{"formula": "BaCuInSe3", "sg": "Cmcm", "xc": "r2SCAN+rVV10", "energy separation between the two highest valence bands [eV]": 0.00}